Calculated properties

formula, space group, case, method, remark, result
MnVCS, P3m1, -1.2% biaxial strain in the (0001) plane, PBE, -, density of states within about 0.2 eV of the Fermi level 0.674 states/eV per atom; spin polarisation near the Fermi level 17.57 %; largest spin moment on one atom 2.057 μB
Mn3Co3Ni4, P4mm, -, PBE, -, density of states within about 0.2 eV of the Fermi level 1.358 states/eV per atom; spin polarisation near the Fermi level 8.73 %; largest spin moment on one atom 1.881 μB
IrPt2, Immm, +1% (001) biaxial strain, revTPSS, "doubtful: the average over energy may be far from the value at the Fermi level itself, and can even change the other way", density of states within about 0.2 eV of the Fermi level 1.710 states/eV per atom
Zr2Ta3N5, R-3m, external pressure of 20 GPa, PBE, -, density of states within about 0.2 eV of the Fermi level 0.366 states/eV per atom
Bi2FeAlO6, P4/mmm, external pressure of 3 GPa, PBE, -, density of states within about 0.2 eV of the Fermi level 0.314 states/eV per atom; spin polarisation near the Fermi level -57.72 %
AgGaOSe, Pmm2, at 2 GPa, PBE+D3(BJ), -, density of states within about 0.2 eV of the Fermi level 0.346 states/eV per atom
CoNiSi4, P4/mmm, "-4.5% biaxial strain in the (001) plane, other dimensions held", WC, -, density of states within about 0.2 eV of the Fermi level 0.169 states/eV per atom
WMoBi2I2, P-6m2, -, rev-vdW-DF2, -, density of states within about 0.2 eV of the Fermi level 1.036 states/eV per atom